First-principles data

Crystal	Symmetry	Case	Method	Remark	Surface energy [J/m²]
Ru2Rh	C2/c	(001) surface, 6.4 Å film	r2SCAN meta-GGA	doubtful: it includes the strain energy of another functional's geometry	2.6